{"formula": "monoclinic hafnia", "sg": "P21/c", "case": "carbon incorporated on the oxygen sublattice, O sublattice position coordinated by 3 Hf atoms, mean separation 2.08 Å, total spin magnetization 0 μB (charge state +6), 1 μB (charge state +5)", "xc": "HSE06", "remark": "it has rearranged away from the named sites; one charge is never the lowest (negative U); an unsure charge correction; such energies were too low in their lab check", "vertical emission energy if radiative (electron capture at charge +6) [eV]": 1.31, "vertical photoionization energy (electron release from charge +5) [eV]": 5.14}